Simulation summary

* La2Pd3Zn6 (P-62m, hexagonal), (10-10)-oriented surface, t_film = 6.6 Å: HSE06 calculated band gap 0.0 eV
* V9Ir (C2/m), (110) surface, 7.9 Å film: HSE06 calculated band gap 0.0 eV
* AlIn3N4 (Amm2): HSE06 calculated band gap 1.5 eV
* BaH4O2Br2 (C2/c), (001) surface, 15.2 Å film: r2SCAN+D3(BJ)-ATM calculated band gap 5.2 eV
* Zr3Ni4Si2 (P-62m, hexagonal), (10-10)-oriented surface, t_film = 21.8 Å: HSE06 calculated band gap 0.0 eV
* TiNiGeSi (Pmn21, orthorhombic), (100)-oriented surface, t_film = 7.7 Å: r²SCAN calculated band gap 0.0 eV
* MgTl2Cl4 (C2/m): HISS calculated band gap 4.6 eV
* Ta2IrAl3 (P63/mmc, hexagonal), (10-10)-oriented surface, t_film = 13.3 Å: HSE06 calculated band gap 0.0 eV
* In3BAs2Sb2 (Cm), (010) surface, 4.2 Å film: HSE06 calculated band gap 1.7 eV
* La2YCu3O6 (C2/m, monoclinic), (110)-oriented surface, t_film = 3.6 Å: HSE06 calculated band gap 3.2 eV
* Ti8Zn (I4/mmm, tetragonal): HSE06 calculated band gap 0.0 eV
* ReSeTe (P-1), sheet, 1 layer: HSE06+D3 calculated band gap 1.7 eV
* Mg3Ir2PdIn3, (10-10) slab, ~13 Å thick, indexed on the ordered crystal's axes: optB86b-vdW calculated band gap 0.0 eV
* LuAgTe2 (P-421m, tetragonal), (100)-oriented surface, t_film = 13.7 Å: HISS calculated band gap 1.8 eV
* FeAl6Ge2 (P-62m, hexagonal), (10-10)-oriented surface, t_film = 5.8 Å: r²SCAN calculated band gap 0.0 eV
* BeHg3S4 (P-43m, cubic): PBEsol+D3(BJ) calculated band gap 0.4 eV